{"compound": "ScPdCoIn", "space_group": "F-43m", "method": "GAM", "energy of formation [eV/atom]": -0.41}
{"compound": "tetragonal Ta₈AlGaGe₂", "space_group": "P422, no. 89", "method": "PBEsol", "energy of formation [eV/atom]": -0.30}
{"compound": "monoclinic CdAsP", "space_group": "C2, no. 5", "method": "PET-MAD-S 1.6 (machine-learned potential)", "energy of formation [eV/atom]": -0.14}
{"compound": "orthorhombic LuScInF₇", "space_group": "Amm2, no. 38", "method": "LDA", "remark": "doubtful: it includes the strain energy of another functional's geometry", "energy of formation [eV/atom]": -3.69}
{"compound": "orthorhombic SnCdSe₂", "space_group": "Pmmn, no. 59", "method": "LDA", "energy of formation [eV/atom]": -0.33}
{"compound": "rhombohedral In₆NP₄As", "space_group": "R3, no. 146", "method": "r2SCAN+rVV10", "energy of formation [eV/atom]": -0.26}
{"compound": "tetragonal KNaO", "space_group": "P4/nmm, no. 129", "method": "TPSS", "energy of formation [eV/atom]": -1.11}
{"compound": "hexagonal CoAl₃", "space_group": "P6₃/mmc, no. 194", "experimental value": "CoAl3 (phase not stated): formation enthalpy -36.4 kcal/mol (298 K)", "method": "MS-B86bl", "energy of formation [eV/atom]": -0.38}
{"compound": "Sc2RhZn", "space_group": "Fm-3m", "method": "RPA@r2SCAN", "energy of formation [eV/atom]": -0.67}
{"compound": "tetragonal Hf₄CN₃", "space_group": "P4/mmm, no. 123", "method": "mBEEF", "energy of formation [eV/atom]": -1.67}
{"compound": "orthorhombic TiHfMoC₃", "space_group": "Imm2, no. 44", "method": "mBEEF", "energy of formation [eV/atom]": -0.63}
{"compound": "tetragonal Mg₂Ru₂P", "space_group": "P4/mbm, no. 127", "method": "r2SCAN+SOC", "energy of formation [eV/atom]": -0.47}
{"compound": "rhombohedral Ba₄MgSe₅", "space_group": "R-3m, no. 166", "method": "mBEEF", "energy of formation [eV/atom]": -2.05}
{"compound": "trigonal Rb₆Te₂SeS", "space_group": "P3, no. 143", "method": "optB86b-vdW", "remark": "doubtful: it includes the strain energy of another functional's geometry", "energy of formation [eV/atom]": -1.06}
{"compound": "trigonal GeInSbSe", "space_group": "P3m1, no. 156", "method": "SevenNet-l3i5+D3(BJ) (machine-learned potential)", "energy of formation [eV/atom]": -0.16}
{"compound": "tetragonal YTi₅Al₄", "space_group": "P4/mmm, no. 123", "method": "r2SCAN+D3(BJ)-ATM", "energy of formation [eV/atom]": -0.26}
{"compound": "tetragonal Ti₃MoWAl", "space_group": "I4/mmm, no. 139", "method": "r²SCAN", "energy of formation [eV/atom]": -0.20}
{"compound": "monoclinic TiNb₅", "space_group": "C2/m, no. 12", "method": "HSE06", "energy of formation [eV/atom]": 0.02}
{"compound": "tetragonal CuSiP₂", "space_group": "P-4m2, no. 115", "method": "r²SCAN", "energy of formation [eV/atom]": -0.21}
{"compound": "tetragonal Cs₂SiCl₅I", "space_group": "I4mm, no. 107", "method": "AM05", "energy of formation [eV/atom]": -1.63}
{"compound": "rhombohedral Pb₆SnSe₇", "space_group": "R-3m, no. 166", "method": "r²SCAN", "energy of formation [eV/atom]": -0.64}
{"compound": "BaHfS3", "space_group": "Cmmm", "method": "PET-OMat-S (machine-learned potential)", "energy of formation [eV/atom]": -1.80}
{"compound": "monoclinic Lu₄TeS₅", "space_group": "Pm, no. 6", "method": "r²SCAN", "energy of formation [eV/atom]": -2.15}
{"compound": "tetragonal Rh₂AuAl", "space_group": "P4/mmm, no. 123", "method": "HSE06", "energy of formation [eV/atom]": -0.48}
{"compound": "monoclinic MgHg₅S₅Se", "space_group": "Cm, no. 8", "method": "r²SCAN", "energy of formation [eV/atom]": -0.45}
{"compound": "monoclinic YScBi₂O₈", "space_group": "P2, no. 3", "method": "PBEsol", "energy of formation [eV/atom]": -2.03}
{"compound": "In3P2As", "space_group": "Pmm2", "method": "PBEsol", "energy of formation [eV/atom]": -0.20}
{"compound": "rhombohedral In₅Al₂AsSb₆", "space_group": "R3m, no. 160", "method": "r²SCAN", "energy of formation [eV/atom]": -0.26}
{"compound": "rhombohedral In₃GaGe₄O₁₄", "space_group": "R-3m, no. 166", "method": "r²SCAN", "energy of formation [eV/atom]": -1.81}
{"compound": "orthorhombic Ba₂IrCu", "space_group": "Amm2, no. 38", "method": "r²SCAN", "energy of formation [eV/atom]": -0.13}
{"compound": "tetragonal SrPt₂GaAl", "space_group": "I-4m2, no. 119", "method": "HSE06", "energy of formation [eV/atom]": -0.99}
{"compound": "rhombohedral scandium sesquitelluride", "space_group": "R-3c, no. 167", "method": "HSE06", "remark": "doubtful: it includes the strain energy of another functional's geometry", "energy of formation [eV/atom]": -1.43}